We ran r2SCAN on HSE06 geometries on a Ca dopant on a Hf site complexed with an O vacancy in monoclinic hafnium oxide (charge -1, spin 1/2, on the O site with 3 Hf at a mean 2.08 Å, about C1 symmetry, nucleus: O with 3 Hf at 2.04 to 2.18 Å, 3.73 Å from the atom with the most spin) and found that its ¹⁷O quadrupolar coupling constant C$_{Q}$ is 1.02 MHz and its Voronoi spin population of the atom is 0.034 electrons.

When C on O's site next to Y on Al's site in α-Al2O3 (space group R-3c) (charge -1, spin 1/2, about C1 symmetry, nucleus: O with 3 Al at 1.81 to 1.95 Å and 1 Y at 2.12 Å, 4.2 Å from the atom with the most spin) is calculated with r2SCAN on HSE06 geometries, the ¹⁷O quadrupolar coupling constant C$_{Q}$ is 3.09 MHz and the Voronoi spin population of the atom is 0.017 electrons.

We ran r2SCAN on HSE06 geometries on a Ga dopant on a Hf site complexed with an O vacancy in HZO (HfZrO$_{4}$) (space group Pc) (polar orthorhombic phase, Hf and Zr in alternate (001) planes, charge 0, spin 1/2, on the O site with 2 Hf and 1 Zr at a mean 2.11 Å, about C1 symmetry, nucleus: O with 1 Hf at 2.03 Å, 1 Ga at 2.05 Å and 1 Zr at 2.15 Å, 2.05 Å from the atom with the most spin) (remark: this charge is never the stable one) and found that its ¹⁷O quadrupolar coupling constant C$_{Q}$ is -2.50 MHz and its Voronoi spin population of the atom is 0.094 electrons.

We ran r2SCAN on HSE06 geometries on a C dopant on an O site complexed with a Mg dopant on a Zr site in monoclinic zirconia (charge 0, spin 1, on the O site with 3 Zr at a mean 2.09 Å, about C1 symmetry, nucleus: O with 4 Zr at 2.11 to 2.32 Å, 2.61 Å from the atom with the most spin) and found that its ¹⁷O quadrupolar coupling constant C$_{Q}$ is -0.89 MHz and its Voronoi spin population of the atom is 0.045 electrons.